First-principles data

Cu₂As₂O₂SSe (space group P4mm) / r²SCAN+D3(BJ) / electronic DOS in a window of about ±0.2 eV centered on the Fermi energy 0.134 states/eV per atom
Rb2CaCl2Br2 (space group I4/mmm) / SevenNet-l3i5 (machine-learned potential) / arithmetic mean of the Voigt and Reuss shear moduli 7.95 GPa / VRH Young's modulus 20.64 GPa / C11 37.03 GPa / C12 8.55 GPa / C13 8.35 GPa / C33 29.54 GPa
Mo-Ru-Co compound MoRuCo (space group Amm2) / LDA / theoretical band gap E_g 0.0 eV
Ti-Co-Cu compound TiCoCu (space group I4mm), external pressure of 2.5 GPa / TM / net magnetization 0.2 μB/atom
C₆H₁₈F₂N₂Pd (space group C2/m) / r²SCAN+rVV10 / theoretical minimum direct energy gap 2.666 eV
AgSb₂Br₁₂ (space group P1̄), (001)-plane biaxial strain: +1.2% / rVV10 / electronic DOS in a window of about ±0.4 eV centered on the Fermi energy 0.620 states/eV per atom / elastic strain energy 0.485 meV/atom / ⟨σ_∥⟩ (tension positive) 0.257 GPa
Ce-Ni-In compound CeNi₂In (space group Fm3̄m) / LDA / electronic DOS in a window of about ±0.2 eV centered on the Fermi energy 1.326 states/eV per atom / average Fermi velocity 2.785 10⁵ m/s
ordered Mg₀.₂₅Cd₀.₇₅Se₀.₂₅Te₀.₇₅ (space group Amm2) / r²SCANh / theoretical band gap E_g 1.7 eV
NiPtGe4 (space group P21212) / HSE / cell volume per atom 16 Å³ per atom
ordered Hf₀.₈Zr₀.₂S₀.₂Se₁.₈ (space group Cm) / HSE06+D3 / theoretical band gap E_g 1.2 eV
MoV2C (space group Cmcm) / r²SCAN / formation energy -0.3 eV per atom
ordered Mg₀.₅Hg₀.₅PbP₂ (space group I4̄) / PET-OMAD-S (machine-learned potential) / incompressibility 54 GPa
Ag₂CdSnS₂Se₂ (space group Ama2) / PET-MAD-S 1.6 (machine-learned potential) / cell volume per atom 27 Å³ per atom
Co-Pt compound CoPt₅ (space group P4/mmm) / EAM (force field) / arithmetic mean of the Voigt and Reuss shear moduli 67.95 GPa / VRH Young's modulus 188.0 GPa / C11 381.8 GPa / C12 210.0 GPa / C13 236.6 GPa / C33 300.4 GPa
ZnS (space group P3m1), -2.4% biaxial strain in the (11-20) plane, other dimensions held / PET-OMAD-S (machine-learned potential) / elastic strain energy 12.85 meV/atom / ⟨σ_∥⟩ (tension positive) -4.687 GPa
Ge₃Cl₂Br₄ (space group P3̄m1), +3.6% equibiaxial strain in (0001), other strain components zero / r²SCAN+rVV10 / average nearest-neighbor distance 2.787 Å / minimum distance from Ge to its nearest neighbors 2.722 Å / d_max from Ge to its first coordination shell 2.842 Å